crystal  symmetry  system  method  surface formation energy [J m-2]
Ba3Pd2Cu2  C2/m  (010) surface, 4.4 Å film  GGA-PBEsol  0.60